With rev-vdW-DF2, we obtain for the conversion of adsorbed CHCHCHCHCC and adsorbed oxygen into adsorbed CCHCHCHCC and adsorbed OH on Mo(111) a length of the breaking C-H bond in the transition state of 1.39 Å, a H–O distance in the transition state, forming bond of 1.28 Å, a TS imaginary mode frequency with a frozen slab (absolute value) of 1376 cm^-1, a net Bader charge of the adsorbate at the transition state of -3.31 e and a zero-point energy contribution to the forward activation barrier of -0.10 eV.